When La2 Mg1 O6 V1 [#148] is calculated with HSE06, the calculated E_LUMO − E_HOMO is 2.795 eV and the largest local magnetic moment (spin contribution) is 0.942 μ_B.
When Al4 As1 In4 P6 Sb1 [#8] is calculated with r2SCAN, the V/N is 24.3 Å³/atom.
When In1 La1 Ni2 [#51] is calculated with PBEsol, the electronic density of states near the Fermi level (within about 0.4 eV) is 0.650 states/eV per atom.
When neutral antisite magnesium on the silicon sublattice in a sheet of Mg1 O6 Si2 Sn1 (30-atom supercell) is calculated with PBEsol (remark: doubtful), the VBM depth below vacuum is 4.55 eV.
When Al1 Co1 Rh2 [#225] is calculated with r2SCAN, the enthalpy of formation is -0.55 eV per atom.
We ran SG4 on Be2 C1 N4 Si1 [#82] and found that its calculated bandgap energy is 3.40 eV.
We ran HISS+SOC on a (001) film of Ag1 Al1 Zr1 (slab thickness of about 11 Å, indexed in the ordered cell, Ag atoms nearest the surface replaced with Cu) and found that its electronic density of states near the Fermi level (within about 0.2 eV) is 0.354 states/eV per atom.
We ran HLE16 on Ga3AlP2Sb2 [Amm2] and found that its calculated widest DOS gap near the Fermi level E_F is 0.714 eV and its calculated E_LUMO − E_HOMO is 0.714 eV.
We ran HSE06 on Nb3 Ru4 V1 [#123] and found that its electronic density of states near the Fermi level (within about 0.4 eV) is 0.661 states/eV per atom.
We ran PBEsol on Hg2 Te5 Zn3 (11-20) [#160] (4.4 Å thick) and found that its calculated lowest direct bandgap is 1.837 eV.
When a phosphorus atom occupying a sulfur lattice site (site 5 of 5) in Cd6 S5 Se1 [#1] (1 in every 10 substituted) is calculated with PBEsol0 (remark: doubtful: a hybrid seldom loses a moment, so this one has probably kept a false state from its start), the calculated widest DOS gap near the Fermi level E_F is 1.639 eV, the calculated E_LUMO − E_HOMO is 0.000 eV, the net magnetic moment of the simulation cell (spin only) is 0.000 μ_B and the largest local magnetic moment (spin contribution) is 0.000 μ_B.
When neutral antisite calcium on the copper sublattice (5-fold site) in Ca1 Cu2 P2 [#129] (supercell size: 30 atoms, reference: pure elements) is calculated with rVV10 (remark: doubtful: it includes the strain energy of another functional's geometry), the formation energy is 1.07 eV.
We ran r2SCAN on a neutral carbon interstitial in C1 Ca1 O3 [#2] (supercell size: 30 atoms, reference: pure elements) and found that its formation energy is 4.06 eV.
When a tungsten atom occupying a tantalum lattice site (site 4 of 4) in C3 Cr2 Ta4 [#156] (1 in every 16 substituted) is calculated with WC (remark: doubtful: it includes the strain energy of another functional's geometry), the substitution energy E_sub is 0.65 eV.
We ran PET-MAD-S 1.6 (machine-learned potential) on a neutral vacant gallium site (site 1 of 3) in Al1 As1 Ga1 Sb1 [#25] (supercell size: 24 atoms, reference: pure elements) and found that its formation energy is 0.37 eV.
We ran PBEsol+DMFT on O7 V2 Y2 (110) [#12] (5.3 Å thick) and found that its calculated bandgap energy is 0.00 eV.
We ran SevenNet-l3i5 (machine-learned potential) on As2 Bi2 O4 Se3 [#38] (remark: doubtful: the cell and its end members may not have kept one structure) and found that its ΔE_mix vs. Amm2 Bi4Se3O4 and Amm2 As4Se3O4 is 24.95 meV per atom.
When Rh3 Y2 Zr1 (10-10) [#164] (16.3 Å thick) is calculated with HSE06, the electron work function is 2.86 eV.
When the (110) surface of HfPdAgAl [F-43m] (11.4 Å film) is calculated with MS-PBEl, the surface formation energy is 1.48 J/m^2.
We ran r2SCAN on Ag1 Ni2 Zr2 (101) [#127] (8.9 Å thick) and found that its mean distance to the closest neighbouring atom is 2.555 Å, its film thickness (nucleus to nucleus) is 8.005 Å and its minimum distance between any two atoms is 2.448 Å.
We ran r2SCAN on a neutral Ag-on-Mg antisite in Mg2Ag5Cu [Pbam] (32-atom cell, from the pure elements) and found that its formation energy is 0.49 eV.
When a titanium atom occupying an yttrium lattice site in La1 O2 Y1 [#166] (1 in every 7 substituted) is calculated with PBEsol (remark: doubtful: the result may have an error that comes from the set-up or the analysis), the largest local magnetic moment (spin contribution) is 0.494 μ_B.
We ran r2SCAN on a neutral Sb vacancy (next to 2 Al and 4 In) in In3AlSb4 [P-1] (32-atom cell, from the pure elements) and found that its formation energy is 0.35 eV.
We ran HSE12s on Al2 Au1 Cu3 [#141] and found that its electronic density of states near the Fermi level (within about 0.4 eV) is 0.194 states/eV per atom.
When a neutral Y vacancy in YCd2SbO6 [R3] (40-atom cell) is calculated with r2SCAN+D3(BJ)-ATM, the net magnetic moment of the simulation cell (spin only) is 3 μ_B and the largest local magnetic moment (spin contribution) is 0.291 μ_B.
In experiments on undoped Mg2SiO4 (forsterite, Pnma), the band gap is 8.4 eV (single crystal). We ran PBEsol on Zr substituting for Mg in Mg2SiO4 [Fd-3m] (1 in 8) and found that its calculated widest DOS gap near the Fermi level E_F is 3.850 eV and its calculated E_LUMO − E_HOMO is 0.499 eV.
We ran rMS-RPBEl on the (11-20) surface of Sn2Ge3Se2Te3 [R3m] (8.3 Å film) and found that its CBM depth below vacuum is 3.91 eV.
When a sheet of InClBr2 [P1] (1 layer) is calculated with r2SCAN+rVV10, the VBM depth below vacuum is 7.79 eV.
When a lanthanum atom occupying a vanadium lattice site in CsCl-type VRu (1 in every 16 substituted) is calculated with r2SCAN, the electronic density of states near the Fermi level (within about 0.4 eV) is 1.324 states/eV per atom.
We ran HSE06 on the (001) surface of Rh2Ga5 [C2/c] (10.7 Å film) and found that its electron work function is 4.12 eV.
We ran HSE06 on a silicon atom occupying a phosphorus lattice site (site 3 of 3) in Al4 N1 P3 [#160] (1 in every 12 substituted) (remark: doubtful) and found that its net magnetic moment of the simulation cell (spin only) is 0.000 μ_B and its largest local magnetic moment (spin contribution) is 0.000 μ_B.
We ran N12 on Al3 Ga4 P7 [#119] and found that its calculated widest DOS gap near the Fermi level E_F is 1.800 eV and its calculated E_LUMO − E_HOMO is 1.800 eV.